Calculated properties

crystal & system & method & remark & vertical level above valence band of amorphous InGa3Zn2O8 (charge +3 to +2) [eV] & relaxation energy after the vertical transition (charge +3 to +2) [eV] & vertical level above valence band of amorphous InGa3Zn2O8 (charge +2 to +3) [eV] & relaxation energy after the vertical transition (charge +2 to +3) [eV] & mass-weighted displacement ΔQ between the charge states (+3/+2) [amu^½ Å] \\
\hline
near-interface Mo_Al in an a-Al₂O₃/a-InGa₃Zn₂O₈ stack & 0.0 Å deep in the a-InGa₃Zn₂O₈ layer measured from interface 1, bonded to 5 O & HSE06 & one site in one model; includes rebonding & 2.85 & 1.57 & 0.09 & 1.19 & 7.1 \\